Within GGA-PBEsol, a sheet of MoSSe (remark: doubtful) is found to have an ionization energy of 5.3 eV.
A sheet of SnSO4 was studied in r²SCAN, where its ionization energy equals 8.3 eV.
A sheet of MoTe2 (+1.2% biaxial strain in its plane) was studied in HSE06@PBE, where its ionization energy equals 5.0 eV.
A 2D form of BiSb3Se3Te3 was studied in r²SCAN (remark: doubtful), where its ionization energy equals 5.7 eV.